First-principles data

OFR2 predicts that CsCl-type VRu (+3% uniaxial strain parallel to [111]) has a density of electronic states g(E) within roughly 0.2 eV on either side of the Fermi level of 1.643 states/eV per atom, an avg. Fermi velocity vF of 2.954 10⁵ m/s, a strain energy per atom of 9.444 meV/atom and a uniaxial stress σ (positive in tension) of 7.552 GPa. AM05 gives VAu3 (P4/nmm) a density of electronic states g(E) within roughly 0.2 eV on either side of the Fermi level of 0.745 states/eV per atom. N12 predicts that AgGaSi5 (P4/mmm) (using the AgGaAl5 cell parameters) has a density of electronic states g(E) within roughly 0.2 eV on either side of the Fermi level of 0.405 states/eV per atom. HSE06 gives Hf2Nb2VN5 (P3m1) a density of electronic states g(E) within roughly 0.2 eV on either side of the Fermi level of 0.270 states/eV per atom. r²SCAN gives A15 V3Sn (-1.5% uniaxial strain parallel to [110]) a density of electronic states g(E) within roughly 0.2 eV on either side of the Fermi level of 1.388 states/eV per atom, a strain energy per atom of 0.890 meV/atom and a uniaxial stress σ (positive in tension) of -0.945 GPa. SCAN predicts that NiAs-type aluminum arsenide (P63/mmc) (ε_biax = +1.2% in the (0001) plane) has a density of electronic states g(E) within roughly 0.2 eV on either side of the Fermi level of 0.136 states/eV per atom, a strain energy per atom of 2.543 meV/atom and an average in-plane stress (σxx + σyy)/2 (tensile > 0) of 2.226 GPa. optB88-vdW gives AgCu2Pt (P-6m2) a density of electronic states g(E) within roughly 0.2 eV on either side of the Fermi level of 0.343 states/eV per atom and an avg. Fermi velocity vF of 9.008 10⁵ m/s. HSE06 predicts that TiTa2Nb5 (I4/mmm) has a density of electronic states g(E) within roughly 0.2 eV on either side of the Fermi level of 1.215 states/eV per atom. HSE06 gives WAu5 (Cmmm) a density of electronic states g(E) within roughly 0.2 eV on either side of the Fermi level of 0.428 states/eV per atom, a Hill shear modulus of 41.50 GPa, a Young's modulus (Voigt–Reuss–Hill average) of 115.5 GPa, a Poisson's ratio from the Hill-averaged bulk and shear moduli of 0.391, a longitudinal acoustic velocity (polycrystalline average) of 3.508 km/s and a transverse elastic wave velocity in the polycrystal of 1.484 km/s. optB88-vdW predicts that Ir2RhCu (P4mm) has a density of electronic states g(E) within roughly 0.2 eV on either side of the Fermi level of 0.783 states/eV per atom and an avg. Fermi velocity vF of 4.549 10⁵ m/s. PBEsol gives IrZn6 (Fm-3m) a density of electronic states g(E) within roughly 0.2 eV on either side of the Fermi level of 0.308 states/eV per atom. PBEsol predicts that YbMg2Sb2 (P-3m1) has a density of electronic states g(E) within roughly 0.2 eV on either side of the Fermi level of 2.663 states/eV per atom. r²SCAN predicts that BaCu2Al3 (P6/mmm) has a density of electronic states g(E) within roughly 0.2 eV on either side of the Fermi level of 0.350 states/eV per atom, a ħω_p (directional average) of 4.926 eV, a Drude ħω_p (ab-plane component) of 4.709 eV, a free-carrier plasma energy in the c direction of 5.333 eV, a product of resistivity and electron mean free path, averaged over directions of 15.48 10⁻¹⁶ Ω m² and a ρλ perpendicular to the c-axis of 16.11 10⁻¹⁶ Ω m². MS-B86bl predicts that Ti2HfBi (P4/mmm) (on the lattice of Ti2TaBi) has a density of electronic states g(E) within roughly 0.2 eV on either side of the Fermi level of 1.075 states/eV per atom and an avg. Fermi velocity vF of 2.472 10⁵ m/s. r²SCAN gives Sr2CaInN3 (P4/mmm) a density of electronic states g(E) within roughly 0.2 eV on either side of the Fermi level of 0.233 states/eV per atom. OFR2 gives Nb5Ru (P4/mmm) a density of electronic states g(E) within roughly 0.2 eV on either side of the Fermi level of 0.791 states/eV per atom.